Computed values

compound, space group, case, functional, remark, result
ScAl, Pm-3m, Sc-site Bi, r2SCAN meta-GGA, -, Bi Bader charge -0.90 e; local magnetic moment on Bi 0 μB; relaxation volume 9.7 Å^3; minimum Bi-Al distance 3.07 angstrom; minimum Bi-Sc distance 3.20 angstrom
TaC, Fm-3m, "vacancy-assisted Bi migration, on the Ta sublattice, in a pair with one Ta vacancy", r2SCAN meta-GGA, -, "QB(Bi, TS) from Bader charge analysis 1.45 e; local magnetic moment on Bi in the transition state 0 μB; relaxation volume at the saddle point 16.0 Å^3; minimum Bi-C distance at the transition state 2.24 angstrom"
Ni2Si, Pnma, "vacancy-assisted Bi migration, Bi_Ni + V_Ni start, lowest-energy pair with Bi on the Si site, axes b < a < c", r2SCAN meta-GGA, -, "Bader charge of Bi in the lowest-energy configuration 0.35 e; magnetic moment of the bismuth atom in the minimum-energy configuration 0 μB; defect-induced volume change upon relaxation, lowest-energy state 11.3 Å^3; shortest Bi–Ni interatomic distance in the most stable configuration 2.47 angstrom; shortest Bi–Si interatomic distance in the most stable configuration 2.97 angstrom"
Nb2N, P-31m, Nb-site Bi, r2SCAN meta-GGA, -, Bi Bader charge -0.07 e; local magnetic moment on Bi 0 μB; relaxation volume 8.7 Å^3; minimum Bi-N distance 2.39 angstrom; minimum Bi-Nb distance 2.93 angstrom
TiTaN2, I4_1/amd, "N-site Bi, ordered phase of the alloy", r2SCAN meta-GGA, -, Bi Bader charge -0.88 e; local magnetic moment on Bi 0 μB; relaxation volume 26.8 Å^3; minimum Bi-Ti distance 2.45 angstrom; minimum Bi-Ta distance 2.54 angstrom; minimum Bi-N distance 2.96 angstrom
TiB2, P6/mmm, Ti-site Bi, r2SCAN meta-GGA, -, Bi Bader charge 1.01 e; local magnetic moment on Bi 0 μB; relaxation volume 14.2 Å^3; minimum Bi-B distance 2.50 angstrom; minimum Bi-Ti distance 3.04 angstrom
bismuth interstitial in amorphous Si3N4, -, "q = +1 e, averaged over the simulation cells", r2SCAN meta-GGA, a learned potential made the glass, Bader charge of Bi at the migration saddle point 0.84 e; transition-state strain energy of the glass matrix for migration 6.00 eV
HfB2, P6/mmm, B-site Bi, r2SCAN meta-GGA, -, Bi Bader charge -0.84 e; local magnetic moment on Bi 0 μB; relaxation volume 23.4 Å^3; minimum Bi-B distance 2.15 angstrom; minimum Bi-Hf distance 2.68 angstrom
Ti2AlN, P63/mmc, Bi on N's site, r2SCAN meta-GGA, -, Bi Bader charge -1.01 e; local magnetic moment on Bi 0 μB; relaxation volume 32.1 Å^3; minimum Bi-Ti distance 2.45 angstrom; minimum Bi-N distance 3.04 angstrom
bismuth interstitial in amorphous ZrB2, -, "seeded in the largest open-volume sites and relaxed, site-averaged", r2SCAN meta-GGA, a learned potential made the glass, "Bader charge of Bi at rest -0.54 e; atomic volume of Bi at its relaxed site from Bader analysis 25.0 Å^3; magnetic moment on Bi at its relaxed site 0 μB; shortest Bi–X distance (X = any atom), relaxed geometry 2.46 angstrom"
Ta-site Bi in amorphous Ir45Ta55, -, avg. over sites, r2SCAN meta-GGA, a learned potential made the glass, q_Bader(Bi) -0.21 e; volume enclosed by the zero-flux surfaces around Bi 19.8 Å^3; magnetic moment of Bi 0 μB; nearest-neighbor distance of Bi 2.73 angstrom
TiSi2, Cmcm, "vacancy-assisted Bi migration, on the Si site, paired with a V_Si, axes a < c < b", r2SCAN meta-GGA, -, "QB(Bi, TS) from Bader charge analysis -0.33 e; local magnetic moment on Bi in the transition state 0 μB; relaxation volume at the saddle point 11.1 Å^3; minimum Bi-Si distance at the transition state 2.68 angstrom; minimum Bi-Ti distance at the transition state 2.72 angstrom"